First-principles data

HSE06 predicts that rhombohedral Ca3CoRhO6 [No. 167] has a largest local magnetic moment (spin contribution) of 3.090 μ_B. As measured, it has an ordered moment of 3.7 μB (for Co, along c, ordered trigonal prismatic Co site, neutron diffraction). LDA predicts that trigonal NbS (niobium(II) sulfide) [No. 164] has an electronic DOS in a window of about ±0.4 eV centered on the Fermi energy of 0.625 states/eV per atom. HSE06 gives an orthorhombic Pb4S3Se(010) slab [No. 59] (9.0 Å film) a computed Eg of 1.47 eV. r2SCAN+D4 predicts that a monoclinic BaSr4O5(010) slab [No. 12] (3.7 Å film) has an electron affinity χ of 0.96 eV. PBEsol gives La4PdNi [P4/mcc] an electronic DOS in a window of about ±0.4 eV centered on the Fermi energy of 1.162 states/eV per atom. r²SCAN gives Nb substituting for Al (next to 1 N) in Al6C3N2 [R-3m] (1 in 24) a ΔE_sub of 2.05 eV. r2SCAN+rVV10 predicts that Os substituting for Mn (8-fold site) in VMn2Se3 [Pm] (1 in 8) has a total spin moment ms of the cell of 2.999 μ_B and a largest local magnetic moment (spin contribution) of 4.076 μ_B. HSE06 predicts that a Nb_{Ga} center in tetragonal Ga2S2Te [No. 109] (1 in 16) has a cell length a of 7.195 angstrom, a unit-cell parameter c of 10.34 angstrom, an average distance from the dopant site to its 4 nearest neighbors of 2.502 angstrom and a relative change in volume per atom of 1.476 %. rev-vdW-DF2 gives a two-dimensional crystal of orthorhombic Ge2SSe [No. 26] (3 layers) (remark: doubtful) an electron affinity χ of 3.69 eV. PBEsol gives tetragonal Fe2Co [No. 139] a net magnetic moment μ of 2.30 μB/atom. r²SCAN gives the (101) surface of CaLa4N4 [I4/m] (8.9 Å film) an electronic DOS in a window of about ±0.2 eV centered on the Fermi energy of 0.622 states/eV per atom. LDA gives a (0001) surface slab of V4Mo (about 9 Å thick ({111} on the underlying cubic axes), with Ta for the outermost V) an electronic DOS in a window of about ±0.2 eV centered on the Fermi energy of 1.534 states/eV per atom. vdW-DF2 gives vanadium replacing platinum (site 2 of 2) in triclinic Hf2Pt2Se3Te5 [No. 1] (1 in 4) (remark: doubtful: it includes the strain energy of another functional's geometry) a ΔE_sub of -0.79 eV. r²SCAN predicts that a K_{Ba} center in tetragonal BaAl4 [No. 139] (11.1% K) has an electronic DOS in a window of about ±0.4 eV centered on the Fermi energy of 0.241 states/eV per atom. HISS predicts that a Cu_{Ni} center in monoclinic Co2NiB [No. 5] (1 in 8) (remark: doubtful: the run may have ended in a false, metastable or unconverged electronic or spin state) has an electronic DOS in a window of about ±0.4 eV centered on the Fermi energy of 0.160 states/eV per atom, a spin polarisation of the electronic states near the Fermi level of 21.25 %, a total spin moment ms of the cell of 31.68 μ_B and a largest local magnetic moment (spin contribution) of 2.209 μ_B. r²SCAN gives a Co_{Ag} center in delafossite silver aluminium oxide [No. 166] (1 in 7) a total spin moment ms of the cell of 2.001 μ_B and a largest local magnetic moment (spin contribution) of 2.018 μ_B.